We ran r²SCAN on dissolved Cd in IrSi in Pnma (rich limits set by the pure elements or spontaneous vacancies, ignoring other compounds) (remark: this method missed its lab check; this route is in doubt) and found that its equilibrium activation energy Q for diffusion via Si vacancies in the Ir-rich limit, measured from its lowest-energy site is 2.99 eV and its activation energy for Si-vacancy-mediated diffusion at equilibrium under Si-rich conditions, referenced to the most stable site is 6.92 eV. When dissolved Be in TaSi2 in P6222 (rich limits set by the pure elements or spontaneous vacancies, ignoring other compounds) is calculated with PBEsol on r²SCAN geometries (remark: the same calculation in r2SCAN missed its lab check), the equilibrium activation energy Q for diffusion via Si vacancies in the Ta-rich limit, measured from its lowest-energy site is 2.43 eV and the activation energy for Si-vacancy-mediated diffusion at equilibrium under Si-rich conditions, referenced to the most stable site is 3.30 eV. We ran PBEsol on r²SCAN geometries on titanium impurity atoms dissolved in cubic RuSi (ruthenium monosilicide) in Pm-3m (element-rich limits at μi = μi(pure element) or where a vacancy formation energy reaches zero, other compounds neglected) (remark: the same calculation in r2SCAN missed its lab check) and found that its equilibrium activation energy Q for diffusion via Si vacancies in the Ru-rich limit, measured from its lowest-energy site is 3.76 eV and its activation energy for Si-vacancy-mediated diffusion at equilibrium under Si-rich conditions, referenced to the most stable site is 4.68 eV.